Computed values

[r²SCAN+rVV10] bare W(110), surface W atom (bonded to H and 10 W, and to C of the adsorbate; level with the adsorbate-free surface's top heavy atom; one of 2 alike) beside intact adsorbed C2H4, coverage 0.88 per nm²: W–H bond length = 2.01 angstrom, smallest bond length d(W–W) = 2.68 angstrom, maximum W–W bond length = 3.19 angstrom, bond length between surface W and adsorbate C = 2.34 angstrom